First-principles data

SiO2 (P3121), α-quartz structure / r²SCAN / Bader charge of O (on the site beside 2 Si) -1.63 e / Bader charge of Si (on the site beside 4 O) 3.27 e